PET-OMat-S (machine-learned potential) predicts that Cu2O (space group Pn-3m) (+2% uniaxial strain along [111]) has a strain energy of -0.575 meV per atom and an axial stress under uniaxial loading (tensile positive) of -1.049 GPa. PET-MAD-S 1.6 (machine-learned potential) predicts that Ti6IrAu (space group Pm-3) (uniaxial strain ∥ [001]: +3%) has a strain energy of 7.043 meV per atom and an axial stress under uniaxial loading (tensile positive) of 4.687 GPa.